First-principles data

BEEF-vdW on rev-vdW-DF2 geometries run on bare α-Al2O3(1-102) slab, ordered monolayer of the alcohol C10H5F17O (R-OH → RO* + H*, R = 1H,1H,2H,2H-perfluorodecyl, H* on a surface anion), surface density 3.08 molecules per nm², 3 in each cell (remark: not checked against measurements) finished: average reaction energy per adsorbate (uncoated surface and gas as reference, negative = favourable) = -2.31 eV
BEEF-vdW on rev-vdW-DF2 geometries run on unmodified RuAl (110) surface, ordered monolayer of the sulfonic acid C4H10O3S (R-SO3H → RSO3* + ½ H2, R = butyl), surface density 3.99 molecules per nm², 1 in each cell (remark: not checked against measurements; r2SCAN+rVV10's magnetism here may be an artefact) finished: average reaction energy per adsorbate (uncoated surface and gas as reference, negative = favourable) = -1.58 eV, work function of the bare surface = 4.91 eV
rev-vdW-DF2 run on unmodified ZrO2(001) in the monoclinic phase, ordered monolayer of the alcohol C18H38O (R-OH → RO* + H*, R = octadecyl, H* on a surface anion), surface density 2.48 molecules per nm², 2 in each cell (remark: not checked against measurements; the surface may rebuild to a lower form) finished: average reaction energy per adsorbate (uncoated surface and gas as reference, negative = favourable) = -3.38 eV, area-normalised energy of reaction between the uncoated substrate and the vapour (negative when exothermic) = -8.4 eV/nm²
r²SCAN+rVV10 on rev-vdW-DF2 geometries run on pristine Pt(111), ordered monolayer of the alcohol C10H5F17O (R-OH → RO* + ½ H2, R = 1H,1H,2H,2H-perfluorodecyl), surface density 2.5 molecules per nm², 1 in each cell (remark: not checked against measurements) finished: average reaction energy per adsorbate (uncoated surface and gas as reference, negative = favourable) = -0.43 eV, work function of the bare surface = 5.84 eV
BEEF-vdW on rev-vdW-DF2 geometries run on bare Ir(111), ordered monolayer of the carboxylic acid C12H25NO2 (R-COOH → RCOO* + ½ H2, R = 11-aminoundecyl), 5.24 molecules per nm², 1 per cell (remark: not checked against measurements; a thicker slab probably binds a little more strongly) finished: average reaction energy per adsorbate (uncoated surface and gas as reference, negative = favourable) = -1.00 eV
BEEF-vdW on rev-vdW-DF2 geometries run on pristine Ta(110), ordered monolayer of the carboxylic acid C9H18O2 (R-COOH → RCOO* + ½ H2, R = octyl), surface density 5.21 molecules per nm², 2 in each cell (remark: not checked against measurements; a carboxylate has bent over, and binds through its carbon too) finished: average reaction energy per adsorbate (uncoated surface and gas as reference, negative = favourable) = -3.01 eV
r²SCAN+rVV10 on rev-vdW-DF2 geometries run on bare tetragonal SrTiO3(001), SrO-ended, ordered monolayer of the amine C12H27N (R-NH2 → RNH2*, R = dodecyl), surface density 4.95 molecules per nm², 3 in each cell (remark: not checked against measurements) finished: average reaction energy per adsorbate (uncoated surface and gas as reference, negative = favourable) = -1.76 eV
rev-vdW-DF2 run on bare rutile TiO2(110), ordered monolayer of the phosphonic acid C6H6F9O3P (R-PO(OH)2 → RPO3H* + H*, R = 1H,1H,2H,2H-perfluorohexyl, H* on a surface anion), surface density 3.49 molecules per nm², 2 in each cell (remark: not checked against measurements; sensitive to the slab's thickness; protons moved, so the layer isn't quite the equation's product) finished: average reaction energy per adsorbate (uncoated surface and gas as reference, negative = favourable) = -2.63 eV, area-normalised energy of reaction between the uncoated substrate and the vapour (negative when exothermic) = -9.2 eV/nm²
BEEF-vdW on rev-vdW-DF2 geometries run on bare Ag(111), ordered monolayer of the carboxylic acid C13H10O2 (R-COOH → RCOO* + ½ H2, R = biphenyl-4-yl), 4.63 molecules per nm², 2 per cell (remark: not checked against measurements) finished: average reaction energy per adsorbate (uncoated surface and gas as reference, negative = favourable) = -0.65 eV, work function of the bare surface = 4.63 eV